Calculated properties

With r2SCAN+rVV10, we obtain for cubic BiNiTe [P213] a volume of 22.2 Å³ per atom.